Computed values

- SrPb2S3 [C2/m]: r²SCAN+rVV10 calculated band gap 1.88 eV
- Ag16 Cd7 Ge8 Pd1 S32 [P1]: r²SCANh calculated band gap 0.88 eV